Calculated properties

Crystal & Space group & Case & Method & Cell volume per atom [Å3/atom] \\
\hline
AlGa$_3$N$_4$ & P3m1 & uniaxial strain ε = -1% along [0001] & PET-OMat-S (machine-learned potential) & 11.4 \\